Simulation summary

Ag₂Ga₂Se₃Te (space group C2), antimony substitutional on selenium (SbSe) (site 1 of 2), 1 out of 12 by GGA-PBEsol (remark: doubtful) -> total spin moment ms of the cell 0.099 μ_B, largest on-site spin moment 0.022 μ_B
ScPd₄Au₅ (001) (space group P1̄), 6.1 Å thick by WC (remark: doubtful: it includes the strain energy of another functional's geometry) -> E_surf 1.6 J/m2
CoPt2Rh12 (space group I4/m) by GGA-PBEsol -> average volume per atom 14 A^3/atom
Fe₂CoNi₂ (101̄1) (space group R3̄m), 8.6 Å thick by EAM (force field) -> E_surf 1.9 J/m2
ordered Sn₀.₄Ge₀.₂Si₀.₄ (001) (space group C2/m), hydrogen-terminated film, 11.5 Å thick by GGA-PBEsol -> CBM depth below vacuum 4.0 eV
Co₃Cu₅ (space group P2/m) by SevenNet-l3i5 (machine-learned potential) -> E_f 0.1 eV per atom
Ti₂Al₃ (110) (space group P4/m), 4.4 Å thick by HSE -> work function φ 3.7 eV
LiNbSe3 (space group R-3) by MACE-MPA-0 (machine-learned potential) -> VRH shear modulus G 11.94 GPa, Young's modulus E in the Hill approximation 30.56 GPa, C11 34.88 GPa, C12 10.86 GPa, C13 18.85 GPa, C33 48.28 GPa
HfNb₂C₂ (space group C2/m), sodium substitutional on hafnium (NaHf), 1 out of 7 by r2SCAN+SOC -> DOS within ~0.4 eV of EF 0.395 states/eV per atom
Ni2Ga2Al (space group P-3m1), (11-20) surface, 4.0 Å film by TASK -> DOS within ~0.2 eV of EF 0.586 states/eV per atom
Sc₂Ni₃Zn (101̄0) (space group P6₃/mmc), 8.6 Å thick by HSE -> calculated electronic band gap 0.0 eV
SrCuZn3 (space group Cmcm), (100) surface, 9.0 Å film by HSEsol -> DOS within ~0.2 eV of EF 0.453 states/eV per atom
G-phase Ti₆Co₇Al₁₆ by DFT-LDA -> DOS within ~0.4 eV of EF 0.761 states/eV per atom
TaIrRhZn (space group I-4m2), Ga substituting for Zn, 20% Ga by r²SCAN -> DOS within ~0.4 eV of EF 0.288 states/eV per atom
YMnSi (space group Pnma), neutral Y-on-Mn antisite, 24-atom cell by HSE -> DOS within ~0.4 eV of EF 0.452 states/eV per atom, spin polarisation near the Fermi level -2.12 %, total spin moment ms of the cell 6.294 μ_B, largest on-site spin moment 4.187 μ_B
Fr₂AgAuCl₆ (100) (space group I4/mmm), 7.2 Å thick by GGA-PBEsol -> ionization energy 6.3 eV
Ti₂Si₃ (space group P6₃/mmc), manganese substitutional on titanium (MnTi), 1 out of 16 by AM05 (remark: doubtful: it includes the strain energy of another functional's geometry) -> ΔE_sub 1.4 eV
ordered GeS₀.₃₇₅Se₀.₆₂₅ (space group P1), neutral oxygen in an interstitial position (Oᵢ), 32-atom supercell, elemental reference states by MACE-MPA-0 (machine-learned potential) (remark: doubtful: it includes the strain energy of another functional's geometry) -> E_form -0.5 eV
Ir₈Ni (space group I4/mmm) by GGA-PBEsol -> DOS within ~0.2 eV of EF 1.090 states/eV per atom
AgMnInTe₃ (space group P1) by r2SCAN+rVV10 -> largest on-site spin moment 4.460 μ_B
Sn₄SbP₂ (space group R3̄m) by r²SCAN (remark: without LO-TO splitting) -> top zone-centre optical mode 216 1/cm
Li₃Cu₂O₄ (space group C2/m) by PBEsol+DMFT -> calculated electronic band gap 0.0 eV
HfMo₁₁Ge₄ (space group Cc), far configuration by PET-OMAD-S (machine-learned potential) -> pair interaction energy (negative = attractive) -0.028 eV
In3GaP2As2 (space group P-4m2) by HSE -> calculated largest energy gap near the Fermi level 0.968 eV, calculated HOMO-LUMO gap 0.968 eV